First-principles data

When an ultrathin sheet of scandium oxychloride [Pmmn] (2L) is calculated with HSE06+D3, the electron effective mass is 1.21 electron masses.
We ran DFT-LDA on ScInAlN3 [C2/c] and found that its electron effective mass is 0.61 electron masses.
When Al3GaGe4O14 [P1] is calculated with TPSS, the electron effective mass is 0.37 electron masses.
When Ga2Al3PAs4 [R3m] is calculated with DFT-LDA, the electron effective mass is 0.10 electron masses.
When an ultrathin sheet of SnGeS2Se2 [P2_1/m] (layer count 1) is calculated with r2SCAN meta-GGA (remark: doubtful), the electron effective mass is 0.37 electron masses.
When the tin telluride Sn2Te5 [C2/m] is calculated with DFT-LDA (remark: doubtful), the electron effective mass is 0.16 electron masses.
When the barium strontium chromium oxide BaSrCrO4 [P2_1/m] is calculated with r2SCAN meta-GGA, the electron effective mass is 1.33 electron masses.
We ran HISS+SOC on the barium scandium telluride BaScTe3 [C2/m] and found that its electron effective mass is 0.52 electron masses.
When an ultrathin sheet of HRhS2 [Pmn2_1] (2L) is calculated with TM (remark: doubtful), the electron effective mass is 0.26 electron masses.
We ran SCAN on an ultrathin sheet of WMoSeTe3 [Pmn2_1] (layer count 1) and found that its electron effective mass is 0.45 electron masses.
When Ba3SrRh2H10 [Pmm2] is calculated with r2SCAN meta-GGA (remark: doubtful), the electron effective mass is 0.71 electron masses.
When the francium lithium arsenide FrLi2As [Pmmn] is calculated with GGA-PBEsol, the electron effective mass is 0.14 electron masses.
When the magnesium mercury zinc selenide Mg2HgZn2Se5 [I-4m2] is calculated with PBEsol+D3, the electron effective mass is 0.11 electron masses.
When the cadmium hafnium tin oxide Cd2HfSnO6 [P2_1/c] is calculated with GGA-PBEsol, the electron effective mass is 0.25 electron masses.
We ran DFT-LDA on ScIn2N3 [P-3m1] and found that its electron effective mass is 0.16 electron masses.
We ran GGA-PBEsol on RbScTe2 [R-3m] and found that its electron effective mass is 0.58 electron masses.